First-principles data

Calculations on Ru (-2.4% equibiaxial strain in (10-10)) with revPBE yield a mean density of states in a window of roughly ±0.2 eV centred on EF of 0.782 states/eV per atom and an average vF of 6.873 10⁵ m/s.

With DFT (PBE), we obtain for PdNiPt2Ge2Si2 [No. 6] a mean density of states in a window of roughly ±0.2 eV centred on EF of 0.293 states/eV per atom.